First-principles data

Compound & Symmetry & Case & Method & Remark & Result \\
\hline
(001) orthorhombic SnGeO$_{4}$ surface & #47 & 9.8 Å film & LDA & - & theoretical E$_{g}$^dir 0.855 eV \\
(100) monoclinic Cd$_{3}$Zn$_{2}$S$_{5}$ surface & #5 & 13.4 Å film & PBEsol & - & EA 4.90 eV \\
rhombohedral La$_{6}$IrCoPt$_{2}$ & #146 & Y replacing La (site 2 of 2), 1 in 24 & HSE06 & - & average DOS within approximately ±0.4 eV of the Fermi level 0.628 states/eV per atom \\
TiNbRu2 & P4/mmm & Ta substituting for Nb, 1 in 8 & TM & doubtful: it includes the strain energy of another functional's geometry & substitution energy -0.21 eV \\